At the ωB97M-V//ωB97X-D3(BJ) level, the gas-phase dissociation WF6(NHMe2)⁺ (in loosely held pieces) → WF6⁺ + HNMe2 (remark: not checked against measurements) shows a dissociation energy (T = 0 K) of 5.88 eV.
At the B3LYP-D4/C-PCM with no outer waters level, aqueous-phase [Pd(OH)3(H2O)3]+ (octahedrally coordinated, singlet spin state) shows an O-H bond distance (most positive H) of 0.975 Å, a zero-point energy (ZPE) of 308.8 kJ mol⁻¹ and a CN of Pd of 6.
At the r2SCAN+rVV10 level, the reaction Si-C + HF → Si-F + H-C of one molecule with one Si-C bond in non-crystalline SiOCN with 11 atom % H (represented by Si40O40N18C10H14) (at one 1.98 Å bond picked for a low transition state, with the attacked Si bonded to 2 O, 1 N and 1 C, and the leaving C to 2 H and 2 Si at angles of 97°, 109° and 140° to the bond) (remark: the glass is a bond-switching model) shows a ZPE correction to the energy of the unreacted molecule next to the bond (relative to the free gas and bare glass) of 0.08 eV, a ΔE_ZPE at the TS (vs. free gas + empty glass) of -0.04 eV and a ZPE correction to ΔE_rxn (relative to the separated gas molecule and glass) of 0.13 eV.
At the r2SCAN+rVV10 level, the reaction [C6H3N3]H* + RuO4 → [C6H3N3]ORuO2(OH)* at a full inhibitor layer of benzotriazole (bound by benzotriazole → C6H4N3* + ½ H2; 5.0 per nm²) on clean (100)-oriented TiN surface (surface cell area 1.78 nm²) (remark: not checked against measurements) shows a reaction energy from the separated reactants to the adsorbed products of -1.67 eV.
At the transition-state theory on r2SCAN+rVV10 level, the reaction Si-O + NH3 → Si-NH2 + H-O of one molecule with one Si-O bond in normal-density amorphous SiO2 generated by bond switching (at a typical Si–O–Si linkage of 132°, breaking bond 1.61 Å, target Si bonded to 4 O, leaving O to 2 Si) (remark: not checked against measurements; the glass is a bond-switching model; the attacked bond doesn't fully break; no tunnelling or back reaction) shows a base-10 logarithm of the ZPE-inclusive rate prefactor in s⁻¹ at 900 °C of 10.9.
At the HSE06 on r2SCAN geometries level, a Ga atom (bonded to 5 O; 3.93 Å from the defect) at an O vacancy (charge 0; the missing O was bonded to 2 In and 1 Ga; nearest metals In at 1.4 Å, Ga at 1.7 Å, In at 2.2 Å, Ga at 3.7 Å and Ga at 3.7 Å) in InGaZnO4 in the amorphous state (remark: such values missed their lab check; a learned potential made the glass) shows a quadrupole interaction constant C_Q of the ⁷¹Ga nucleus of 15.6 MHz.
According to r2SCAN+rVV10 on rescaled rev-vdW-DF2 geometries, Sb in place of one Ir atom 0.7 Å below the stepped Ir(211) surface (Sb relaxes off the site) (remark: the same calculation in rev-vdW-DF2 missed its lab check on pure metals; metastable, as the impurity lies lower away from the site) has a ΔE_sub (Sb from SbH3(g) − 3/2 H2(g), Ir to Ir(s)) of -2.67 eV and a segregation energy E_seg with respect to the same type of site at a depth of 4.6 Å (negative if this site is favoured) of -2.61 eV.
At the r2SCAN meta-GGA level, an unsupported 1.12-nm-thick nanosheet with (111) faces, made of AlIr in Pm-3m (atomic layers: 13, termination: Al on both faces) (remark: this method missed its lab check on elements' work functions) shows a WF of 4.80 eV.
At the r2SCAN-D4//PBE0-D3(BJ) level, gaseous CoCl2(py) (py: pyridine) shows a quartet → BS doublet spin-state energy ΔE of 53.9 kJ mol⁻¹.
At the HSE06-D3(BJ)//r2SCAN+rVV10 level, the ligand transfer O* + SOCl2 → O-SOCl* + Cl*, which hands Cl to a top Ti atom (originally bonded to 5 O) on bare anatase TiO2(101) (1.55 nm² cell) (remark: not checked against measurements) shows an E_ads of the reactant prior to reaction (more negative = stronger binding) of -0.90 eV, a reaction energy ΔEr from the isolated reactants to the product of -1.47 eV and a ΔE_rxn (separated reactants → product, most favourable site found) of -2.08 eV.
According to PBE0-D3(BJ)/SMD//B3LYP-D4, aqueous-phase Si–C scission by HF2⁻ in the Si(OH)3-C(SiH3)3 cluster model of SiC or SiCO (3 added explicit waters, c(etchant) = 1 mol/L, along the associative path) (remark: this method missed its lab check) has a Gibbs free energy of activation ΔG‡ at 25 °C for the greatest climb from the reactants or any previously reached minimum of 81.8 kJ mol⁻¹ and a log10 of the reaction rate per bond in 1/s from the Eyring equation at 25 °C with 1 M etchant of -1.5.
At the r2SCAN on r2SCAN+rVV10 geometries level, the adsorbed product of the step MoO2Cl2 → MoO2Cl* + Cl* on bare W(110) surface (adsorbate coverage of 0.88 per nm²) (remark: the product may have lower forms) shows a work function of the adsorbate-covered surface of 5.21 eV.